Relaxed structures from a DFT study of these cases:
- interstitial O in Nb2N (P-31m)
- a neutral N vacancy in Nb2N (P-31m); the lowest of the inequivalent N sites
- O trapped at a vacancy of N in Nb2N (P-31m); the lowest of the inequivalent N sites
- a neutral Nb vacancy in Nb2N (P-31m)
- O trapped at a vacancy of Nb in Nb2N (P-31m)
- O migration by the interstitial mechanism in Nb2N (P-31m)

They can include metastable forms, forms that only their symmetry keeps from distorting, and reference structures, such as a clean host or a free molecule. Many lattices were held, and may come from another functional. Learned potentials proposed many of the starting structures, and made any amorphous part.

A supercell (36 N, 72 Nb and 1 O atoms), relaxed in r2SCAN:
109
Lattice="-10.6757 0 -5.0044 -5.3379 9.2455 5.0044 5.3379 9.2455 -5.0044" pbc="T T T"
Nb -6.229 7.696 -8.777
Nb -3.551 9.222 -8.791
Nb -6.249 10.78 -8.819
N -5.328 6.169 -7.506
N -8.002 7.713 -7.507
N -2.671 7.703 -7.506
Nb -4.427 10.795 -6.309
Nb -7.119 12.304 -6.308
Nb -7.11 6.179 -6.25
Nb -4.453 7.723 -6.249
Nb -1.791 9.243 -6.242
Nb -7.133 9.253 -6.234
N -7.997 4.629 -5.021
N -2.679 4.628 -4.988
N -10.673 9.246 -5.005
N -0.003 9.245 -5.004
N -5.338 9.289 -5.004
O -5.337 12.327 -5.004
N -7.972 13.846 -5.004
N -2.707 13.845 -5.004
Nb -6.229 1.54 -3.765
Nb -8.881 3.065 -3.815
Nb -3.566 3.079 -3.752
Nb -11.56 4.642 -3.815
Nb -6.219 4.624 -3.773
Nb -0.888 4.623 -3.758
Nb -8.881 6.181 -3.787
Nb -3.565 6.178 -3.759
Nb 1.781 6.169 -3.752
Nb -11.566 7.701 -3.765
Nb -6.223 7.722 -3.76
Nb -0.889 7.705 -3.764
Nb -8.884 9.242 -3.766
Nb 1.781 9.246 -3.764
Nb -3.544 9.253 -3.774
Nb -11.564 10.783 -3.765
Nb -0.894 10.795 -3.765
Nb -8.898 12.308 -3.775
Nb 1.756 12.331 -3.786
Nb -11.547 13.865 -3.759
Nb -0.908 13.861 -3.76
Nb -8.884 15.396 -3.76
Nb -3.573 15.416 -3.774
Nb -6.235 16.939 -3.766
Nb -6.249 10.795 -3.7
Nb -3.556 12.303 -3.7
Nb -6.211 13.881 -3.7
N -10.675 3.081 -2.605
N -8.007 1.528 -2.523
N -2.674 1.537 -2.502
N -5.349 3.08 -2.502
N 0 3.08 -2.502
N -10.666 6.168 -2.523
N -5.348 6.168 -2.502
N 0 6.167 -2.502
N -13.339 7.694 -2.503
N -8.005 7.702 -2.502
N -2.675 7.713 -2.502
N -13.34 10.783 -2.502
N -8.006 10.773 -2.482
N -2.659 10.791 -2.481
N 2.659 10.792 -2.522
N -10.665 12.325 -2.502
N -0.001 12.328 -2.502
N -5.349 15.413 -2.481
N -0.001 15.396 -2.502
N -2.675 16.939 -2.502
N -5.338 12.327 -2.398
Nb -9.804 4.636 -1.305
Nb -1.781 6.169 -1.252
Nb -12.448 12.324 -1.252
Nb -4.45 1.538 -1.239
Nb -7.117 3.064 -1.23
Nb -1.78 3.078 -1.245
Nb -4.466 4.619 -1.245
Nb 0.887 4.623 -1.246
Nb -7.131 6.15 -1.245
Nb -12.441 6.171 -1.23
Nb -9.779 7.694 -1.239
Nb -4.447 7.695 -1.231
Nb 0.888 7.706 -1.24
Nb -12.453 9.244 -1.24
Nb -7.125 9.222 -1.218
Nb -1.781 9.245 -1.24
Nb -9.784 10.786 -1.24
Nb -4.427 10.78 -1.189
Nb 0.894 10.797 -1.238
Nb -7.133 12.31 -1.189
Nb -1.756 12.33 -1.217
Nb -9.794 13.87 -1.232
Nb -4.454 13.888 -1.19
Nb 0.906 13.862 -1.244
Nb -7.133 15.426 -1.218
Nb -1.773 15.414 -1.231
Nb -4.449 16.947 -1.239
N -2.68 4.627 -0.016
N -10.676 9.241 0
N -5.339 9.232 0.016
N -2.657 13.872 0.016
Nb -3.566 6.168 1.232
Nb -6.239 7.69 1.246
Nb -8.899 9.244 1.24
Nb -6.23 10.786 1.246
Nb -3.558 12.323 1.246
Nb -3.554 9.239 1.252
Nb -4.438 7.689 3.759
Nb -7.122 9.239 3.753
Nb -4.446 10.786 3.759
N -5.337 9.232 4.988

A supercell (36 N, 72 Nb and 1 O atoms), relaxed in r2SCAN:
109
Lattice="-10.6757 0 -5.0044 -5.3379 9.2455 5.0044 5.3379 9.2455 -5.0044" pbc="T T T"
Nb -6.232 7.712 -8.765
Nb -3.538 9.231 -8.786
Nb -6.246 10.782 -8.721
N -5.341 6.175 -7.505
Nb -4.452 7.72 -6.251
Nb -1.762 9.234 -6.253
Nb -4.392 10.774 -6.3
Nb -7.156 12.284 -6.299
Nb -7.128 6.17 -6.245
Nb -7.137 9.236 -6.223
O -5.337 12.328 -5.115
N -10.667 0.019 -5.001
N -8.027 4.621 -5.001
N -2.683 4.632 -5.005
N 0 9.236 -5.003
N -5.347 9.272 -5.002
N -2.688 13.847 -5.003
N -7.98 13.863 -5.003
N -10.676 3.082 -4.894
Nb -6.211 1.531 -3.753
Nb -3.57 3.082 -3.767
Nb -6.231 4.616 -3.761
Nb -0.889 4.637 -3.79
Nb -8.894 6.188 -3.781
Nb -3.566 6.174 -3.763
Nb 1.785 6.173 -3.767
Nb -11.566 7.724 -3.754
Nb -6.231 7.714 -3.759
Nb -0.891 7.702 -3.754
Nb -3.551 9.25 -3.778
Nb 1.763 9.236 -3.753
Nb -8.891 9.255 -3.773
Nb -11.567 10.789 -3.754
Nb -0.901 10.786 -3.773
Nb -8.897 12.319 -3.778
Nb 1.757 12.317 -3.78
Nb -11.553 13.869 -3.764
Nb -0.896 13.861 -3.76
Nb -8.887 15.408 -3.76
Nb -3.566 15.414 -3.778
Nb -6.222 16.94 -3.773
Nb -8.883 3.068 -3.717
Nb -11.56 4.641 -3.716
Nb -6.244 10.793 -3.729
Nb -3.556 12.31 -3.729
Nb -6.214 13.88 -3.728
N -7.972 1.522 -2.508
N -2.665 1.552 -2.502
N -5.336 3.08 -2.498
N -10.677 6.204 -2.507
N -5.347 6.156 -2.501
N 0.008 6.155 -2.502
N -13.344 7.708 -2.498
N -8.006 7.707 -2.507
N -2.673 7.704 -2.499
N 2.666 7.704 -2.498
N -8.001 10.781 -2.495
N -2.667 10.794 -2.495
N 2.636 10.766 -2.507
N -10.675 12.332 -2.499
N -0.003 12.327 -2.506
N -5.345 15.407 -2.494
N -8.005 16.948 -2.506
N -2.666 16.947 -2.5
N -5.338 12.328 -2.432
Nb -1.751 3.077 -1.252
Nb 0.871 4.601 -1.252
Nb -9.804 4.678 -1.296
Nb -4.435 1.538 -1.235
Nb -7.099 3.07 -1.219
Nb -4.449 4.61 -1.24
Nb -12.454 6.185 -1.219
Nb -7.129 6.154 -1.247
Nb -1.775 6.166 -1.229
Nb -9.784 7.725 -1.249
Nb -4.445 7.691 -1.239
Nb 0.88 7.695 -1.235
Nb -7.122 9.231 -1.238
Nb -1.786 9.248 -1.242
Nb -12.459 9.259 -1.235
Nb -9.781 10.791 -1.242
Nb -4.441 10.778 -1.217
Nb 0.872 10.778 -1.248
Nb -12.456 12.323 -1.229
Nb -7.128 12.326 -1.217
Nb -1.764 12.331 -1.237
Nb -9.799 13.872 -1.239
Nb -4.444 13.879 -1.217
Nb 0.903 13.864 -1.247
Nb -7.128 15.421 -1.238
Nb -1.77 15.419 -1.238
Nb -4.447 16.943 -1.242
N -2.657 4.606 0.003
N -10.668 9.25 0.001
N -5.338 9.229 0
N -0.008 9.25 0.001
N -2.654 13.876 0
Nb -3.551 6.164 1.244
Nb -6.233 7.694 1.241
Nb -3.553 9.236 1.238
Nb -6.239 10.779 1.214
Nb -3.547 12.321 1.214
Nb -8.894 9.246 1.25
N -5.338 12.328 2.405
N -5.327 6.16 2.503
N -2.68 10.784 2.502
Nb -4.437 7.711 3.764
Nb -7.12 9.248 3.776
Nb -4.458 10.814 3.752

A supercell (36 N, 72 Nb and 1 O atoms), relaxed in r2SCAN:
109
Lattice="-10.6757 0 -5.0044 -5.3379 9.2455 5.0044 5.3379 9.2455 -5.0044" pbc="T T T"
Nb -6.227 7.695 -8.777
Nb -3.547 9.229 -8.791
Nb -6.25 10.742 -8.825
N -8.001 7.714 -7.505
N -2.669 7.704 -7.507
N -2.679 10.776 -7.517
Nb -7.11 6.174 -6.251
Nb -4.456 10.771 -6.276
Nb -7.128 12.341 -6.275
Nb -4.448 7.714 -6.247
Nb -1.793 9.248 -6.243
Nb -7.136 9.25 -6.237
N -7.994 4.631 -5.024
N -2.679 4.629 -4.987
N -10.674 9.245 -5.003
N -0.002 9.247 -5.003
N -5.338 9.274 -5.002
N -5.339 12.327 -5.038
N -7.982 13.854 -5.001
N -2.694 13.854 -5.001
Nb -6.232 1.543 -3.763
Nb -8.847 3.085 -3.821
Nb -3.566 3.082 -3.75
Nb -6.22 4.628 -3.772
Nb -0.889 4.623 -3.757
Nb -11.593 4.664 -3.821
Nb -8.889 6.182 -3.786
Nb -3.564 6.178 -3.76
Nb 1.782 6.17 -3.751
Nb -11.565 7.699 -3.763
Nb -6.226 7.719 -3.762
Nb -0.887 7.705 -3.767
Nb -8.886 9.246 -3.764
Nb 1.783 9.248 -3.763
Nb -3.543 9.253 -3.768
Nb -11.566 10.783 -3.767
Nb -0.896 10.796 -3.765
Nb -8.898 12.31 -3.767
Nb 1.76 12.325 -3.786
Nb -11.551 13.866 -3.76
Nb -0.904 13.862 -3.762
Nb -8.885 15.4 -3.762
Nb -3.573 15.419 -3.767
Nb -6.233 16.94 -3.764
Nb -6.221 10.814 -3.722
Nb -3.587 12.32 -3.722
Nb -6.208 13.848 -3.722
O -10.676 3.082 -2.633
N -2.675 1.538 -2.502
N -5.349 3.082 -2.501
N -0.001 3.082 -2.502
N -10.662 6.16 -2.512
N -5.347 6.173 -2.502
N 0 6.169 -2.502
N -13.34 7.695 -2.501
N -8.007 7.705 -2.502
N -2.673 7.714 -2.504
N -13.34 10.783 -2.502
N -8 10.776 -2.488
N -2.665 10.798 -2.488
N 2.665 10.8 -2.512
N -10.666 12.325 -2.503
N -0.001 12.328 -2.503
N -10.664 15.412 -2.502
N -5.351 15.408 -2.488
N -0.004 15.396 -2.502
N -2.676 16.942 -2.503
N -5.339 12.327 -2.377
Nb -9.769 4.624 -1.272
Nb -1.781 6.172 -1.254
Nb -12.448 12.324 -1.254
Nb -4.451 1.537 -1.239
Nb -7.113 3.063 -1.233
Nb -1.781 3.078 -1.249
Nb -4.461 4.624 -1.246
Nb 0.886 4.626 -1.248
Nb -12.441 6.177 -1.232
Nb -7.126 6.159 -1.242
Nb -9.782 7.692 -1.238
Nb -4.446 7.699 -1.23
Nb 0.887 7.709 -1.239
Nb -12.451 9.245 -1.239
Nb -7.126 9.226 -1.218
Nb -1.781 9.247 -1.242
Nb -9.784 10.786 -1.242
Nb -4.426 10.783 -1.188
Nb 0.898 10.796 -1.239
Nb -7.132 12.309 -1.188
Nb -1.759 12.329 -1.218
Nb -9.792 13.868 -1.23
Nb -4.457 13.89 -1.189
Nb 0.897 13.863 -1.242
Nb -7.13 15.426 -1.218
Nb -1.777 15.414 -1.231
Nb -4.45 16.948 -1.242
N -2.683 4.629 -0.02
N -10.677 9.243 0.001
N -5.339 9.233 0.017
N -2.659 13.873 0.017
Nb -3.568 6.168 1.232
Nb -6.238 7.692 1.245
Nb -8.899 9.248 1.237
Nb -6.229 10.787 1.247
Nb -3.559 12.326 1.247
Nb -3.555 9.239 1.254
Nb -4.443 7.693 3.758
Nb -7.125 9.24 3.751
Nb -4.445 10.787 3.756
N -5.337 9.23 4.985

A supercell (35 N, 72 Nb and 1 O atoms), relaxed in r2SCAN:
108
Lattice="-10.6757 0 -5.0044 -5.3379 9.2455 5.0044 5.3379 9.2455 -5.0044" pbc="T T T"
Nb -6.242 7.677 -8.764
Nb -3.528 9.245 -8.764
Nb -6.241 10.811 -8.763
N -5.339 6.165 -7.503
N -8.003 7.703 -7.503
N -2.67 7.707 -7.503
N -8.002 10.786 -7.503
N -2.669 10.782 -7.503
N -5.34 12.324 -7.503
Nb -7.114 6.167 -6.238
Nb -4.446 7.7 -6.237
Nb -7.121 9.244 -6.237
Nb -1.784 9.245 -6.237
Nb -4.445 10.79 -6.237
Nb -7.114 12.322 -6.237
N -8.008 4.62 -5.002
N -2.668 4.622 -5.004
N -5.337 9.245 -4.999
N 0.004 9.245 -5.001
O 5.338 9.244 -5.004
N -8.008 13.87 -5.001
Nb -6.229 1.545 -3.766
Nb -8.899 3.076 -3.764
Nb -3.561 3.076 -3.766
Nb -11.559 4.622 -3.766
Nb -6.221 4.62 -3.765
Nb -0.883 4.622 -3.766
Nb -8.9 6.167 -3.765
Nb -3.561 6.168 -3.767
Nb 1.777 6.167 -3.767
Nb -11.568 7.699 -3.766
Nb -6.23 7.698 -3.764
Nb -0.891 7.698 -3.765
Nb -8.89 9.245 -3.767
Nb -3.551 9.245 -3.764
Nb 1.787 9.245 -3.764
Nb -11.568 10.791 -3.766
Nb -6.23 10.791 -3.764
Nb -0.891 10.792 -3.765
Nb -8.9 12.322 -3.765
Nb -3.561 12.321 -3.767
Nb 1.777 12.322 -3.765
Nb -11.56 13.867 -3.767
Nb -6.221 13.869 -3.765
Nb -0.883 13.868 -3.766
Nb -8.899 15.414 -3.764
Nb -3.561 15.413 -3.766
Nb -6.229 16.945 -3.766
N -5.337 3.079 -2.502
N -10.677 6.162 -2.502
N -5.337 6.161 -2.502
N 0.002 6.162 -2.502
N -8.008 7.703 -2.502
N -2.667 7.703 -2.502
N -8.008 10.787 -2.502
N -2.667 10.786 -2.502
N -10.676 12.327 -2.502
N -5.337 12.329 -2.502
N 0.002 12.327 -2.502
N -5.337 15.41 -2.502
Nb -4.445 1.545 -1.237
Nb -7.113 3.076 -1.237
Nb -1.775 3.076 -1.24
Nb -9.791 4.622 -1.237
Nb -4.453 4.62 -1.238
Nb 0.885 4.622 -1.238
Nb -12.451 6.167 -1.237
Nb -7.114 6.168 -1.237
Nb -1.774 6.167 -1.238
Nb -9.784 7.698 -1.238
Nb -4.444 7.698 -1.24
Nb 0.893 7.699 -1.237
Nb -12.461 9.245 -1.24
Nb -7.123 9.245 -1.24
Nb -1.784 9.245 -1.237
Nb -9.784 10.792 -1.239
Nb -4.444 10.792 -1.24
Nb 0.894 10.791 -1.237
Nb -12.451 12.322 -1.238
Nb -7.114 12.321 -1.237
Nb -1.774 12.322 -1.238
Nb -9.791 13.867 -1.237
Nb -4.454 13.869 -1.238
Nb 0.885 13.867 -1.237
Nb -7.114 15.414 -1.237
Nb -1.775 15.414 -1.24
Nb -4.446 16.945 -1.238
N -8.006 4.622 0
N -2.667 4.619 -0.002
N -10.678 9.245 -0.003
N -5.337 9.245 -0.004
N 0.001 9.245 0
N -2.667 13.87 -0.003
Nb -3.56 6.167 1.234
Nb -6.229 7.7 1.234
Nb -8.891 9.245 1.234
Nb -3.553 9.244 1.233
Nb -6.229 10.789 1.233
Nb -3.56 12.322 1.233
N -5.335 6.165 2.5
N -8.005 7.707 2.5
N -2.671 7.703 2.5
N -8.005 10.782 2.5
N -2.672 10.786 2.499
N -5.335 12.323 2.499
Nb -4.432 7.678 3.76
Nb -7.146 9.245 3.76
Nb -4.433 10.811 3.76

A supercell (35 N, 72 Nb and 1 O atoms), relaxed in r2SCAN:
108
Lattice="-10.6757 0 -5.0044 -5.3379 9.2455 5.0044 5.3379 9.2455 -5.0044" pbc="T T T"
Nb -6.232 7.699 -8.771
Nb -3.582 9.227 -8.784
Nb -6.228 10.792 -8.771
N -5.337 6.165 -7.507
N -2.669 7.71 -7.507
N -8.005 10.784 -7.505
O -2.669 10.785 -7.506
N -5.332 12.322 -7.506
Nb -7.115 6.167 -6.243
Nb -4.442 7.7 -6.242
Nb -7.124 9.242 -6.241
Nb -1.755 9.227 -6.229
Nb -4.475 10.773 -6.229
Nb -7.11 12.32 -6.241
N -8.007 4.625 -5.009
N -2.671 4.622 -5.004
N -10.675 9.243 -5.004
N -5.34 9.241 -4.998
N 0.003 9.243 -4.998
N -8.005 13.868 -5.004
N -2.669 13.87 -4.998
Nb -6.2 1.527 -3.779
Nb -8.9 3.109 -3.779
Nb -3.566 3.074 -3.767
Nb -11.556 4.618 -3.767
Nb -6.222 4.618 -3.766
Nb -0.886 4.62 -3.765
Nb -8.898 6.169 -3.766
Nb -3.563 6.163 -3.763
Nb 1.774 6.167 -3.766
Nb -11.565 7.699 -3.765
Nb -6.231 7.698 -3.764
Nb -0.894 7.698 -3.762
Nb -8.89 9.247 -3.766
Nb -3.554 9.242 -3.759
Nb 1.785 9.244 -3.764
Nb -11.568 10.79 -3.767
Nb -6.23 10.791 -3.762
Nb -0.89 10.791 -3.759
Nb -8.899 12.324 -3.766
Nb -3.563 12.323 -3.76
Nb 1.78 12.322 -3.764
Nb -11.561 13.869 -3.765
Nb -6.224 13.87 -3.764
Nb -0.883 13.866 -3.762
Nb -8.898 15.417 -3.767
Nb -3.561 15.413 -3.764
Nb -6.233 16.945 -3.766
N -2.671 1.539 -2.502
N -5.344 3.077 -2.502
N -0.002 3.08 -2.502
N -10.674 6.161 -2.502
N -5.34 6.16 -2.501
N -0.002 6.162 -2.501
N -8.007 7.706 -2.502
N -2.67 7.702 -2.5
N 2.667 7.702 -2.501
N -8.007 10.787 -2.502
N -2.669 10.785 -2.499
N -10.675 12.328 -2.503
N -5.338 12.328 -2.501
N 0.001 12.325 -2.5
N -5.339 15.41 -2.501
N -2.667 16.948 -2.501
Nb -4.448 1.546 -1.237
Nb -7.114 3.11 -1.225
Nb -1.781 3.076 -1.239
Nb -9.792 4.618 -1.237
Nb -4.457 4.618 -1.236
Nb 0.882 4.62 -1.24
Nb -12.451 6.163 -1.24
Nb -7.116 6.169 -1.237
Nb -1.779 6.166 -1.237
Nb -9.783 7.699 -1.239
Nb -4.449 7.699 -1.238
Nb 0.891 7.696 -1.237
Nb -12.46 9.242 -1.244
Nb -7.124 9.247 -1.237
Nb -1.785 9.244 -1.236
Nb -9.784 10.791 -1.241
Nb -4.446 10.79 -1.236
Nb 0.894 10.787 -1.238
Nb -12.45 12.323 -1.243
Nb -7.114 12.324 -1.238
Nb -1.776 12.321 -1.236
Nb -9.789 13.87 -1.239
Nb -4.452 13.869 -1.238
Nb 0.886 13.866 -1.237
Nb -7.115 15.416 -1.236
Nb -1.774 15.412 -1.237
Nb -4.443 16.944 -1.237
N -2.669 4.62 0.001
N -10.673 9.242 -0.006
N -5.339 9.244 0.001
N -2.669 13.868 0.001
Nb -3.559 6.166 1.239
Nb -6.229 7.696 1.238
Nb -8.89 9.242 1.238
Nb -3.553 9.244 1.238
Nb -6.231 10.787 1.24
Nb -3.562 12.322 1.237
N -5.336 6.162 2.503
N -2.668 7.702 2.502
N -2.669 10.785 2.5
Nb -4.444 7.698 3.764
Nb -7.122 9.244 3.765
Nb -4.447 10.791 3.761
N -5.341 9.244 5

A supercell (36 N, 71 Nb and 1 O atoms), relaxed in r2SCAN:
108
Lattice="-10.6757 0 -5.0044 -5.3379 9.2455 5.0044 5.3379 9.2455 -5.0044" pbc="T T T"
Nb -6.243 7.699 -8.774
Nb -3.564 9.191 -8.839
Nb -6.244 10.79 -8.784
N -5.34 6.171 -7.502
Nb -7.098 9.252 -6.251
Nb -1.837 9.273 -6.339
Nb -4.401 10.798 -6.292
Nb -7.113 6.173 -6.239
Nb -4.446 7.699 -6.235
Nb -7.102 12.312 -6.242
N -7.998 4.616 -5.008
N -10.665 9.24 -4.987
N -5.314 9.257 -4.994
N -0.056 9.309 -5.035
O -2.645 10.786 -5.015
N -8.008 13.864 -5.011
N -2.686 13.87 -4.993
Nb -8.89 3.032 -3.801
Nb -3.524 3.068 -3.783
Nb -11.554 4.617 -3.754
Nb -6.188 4.582 -3.773
Nb -0.886 4.632 -3.767
Nb -8.879 6.147 -3.755
Nb -3.572 6.17 -3.758
Nb 1.764 6.187 -3.768
Nb -11.563 7.693 -3.754
Nb -6.21 7.704 -3.75
Nb -0.907 7.718 -3.787
Nb -8.875 9.243 -3.759
Nb 1.758 9.265 -3.776
Nb -11.564 10.789 -3.762
Nb -6.225 10.795 -3.771
Nb -8.897 12.329 -3.768
Nb -3.545 12.337 -3.78
Nb 1.764 12.321 -3.768
Nb -11.566 13.877 -3.754
Nb -6.215 13.868 -3.766
Nb -0.9 13.855 -3.817
Nb -8.902 15.401 -3.762
Nb -6.223 16.939 -3.786
Nb -6.222 1.554 -3.707
Nb -3.529 9.249 -3.72
Nb -0.902 10.798 -3.682
Nb -3.576 15.423 -3.744
N -8.053 1.503 -2.639
N -2.667 1.538 -2.497
N -10.665 3.074 -2.503
N -5.316 3.101 -2.524
N -0.003 3.091 -2.5
N -5.354 6.146 -2.487
N -10.667 6.153 -2.498
N -0.002 6.177 -2.506
N -13.342 7.709 -2.499
N -7.994 7.696 -2.499
N -2.682 7.704 -2.492
N 2.661 7.718 -2.504
N -8.006 10.789 -2.5
N 2.669 10.788 -2.505
N -10.671 12.333 -2.506
N -5.312 12.34 -2.51
N -0.001 12.318 -2.49
N -5.348 15.419 -2.492
N -0.018 15.384 -2.525
N -8.007 16.934 -2.523
N -2.683 16.954 -2.493
N -2.677 10.795 -2.415
Nb -4.457 1.596 -1.278
Nb -12.452 12.324 -1.251
Nb -7.109 12.331 -1.256
Nb 0.886 13.862 -1.253
Nb -1.771 3.087 -1.233
Nb -9.766 4.617 -1.228
Nb -4.475 4.594 -1.242
Nb 0.888 4.629 -1.242
Nb -7.128 6.13 -1.222
Nb -12.451 6.164 -1.238
Nb -1.785 6.157 -1.25
Nb -9.779 7.698 -1.243
Nb -4.454 7.676 -1.212
Nb 0.894 7.698 -1.236
Nb -7.122 9.243 -1.234
Nb -1.775 9.225 -1.208
Nb -12.467 9.253 -1.227
Nb -9.783 10.802 -1.229
Nb -4.458 10.8 -1.21
Nb 0.915 10.776 -1.219
Nb -1.763 12.33 -1.198
Nb -9.786 13.87 -1.233
Nb -4.456 13.884 -1.229
Nb -7.11 15.419 -1.238
Nb -1.781 15.414 -1.241
Nb -4.479 16.984 -1.24
N -2.668 4.623 0.003
N -5.342 9.243 0.01
N -10.678 9.258 -0.003
N -8 13.872 -0.006
N -2.672 13.883 0.012
Nb -3.553 6.161 1.236
Nb -6.237 7.689 1.241
Nb -8.89 9.248 1.23
Nb -3.558 9.249 1.246
Nb -3.561 12.335 1.248
Nb -6.227 10.79 1.251
N -2.671 10.789 2.499
Nb -4.46 7.694 3.738
Nb -7.14 9.242 3.765
Nb -4.454 10.788 3.76
N -5.358 9.235 4.984
